r2SCAN run on MgTcO3 (space group R3c) finished: cell volume per atom = 10.6 A^3/atom
r²SCAN+rVV10 run on Cr4Pd (space group I4/m) finished: shear modulus = 77 GPa, elastic modulus = 189 GPa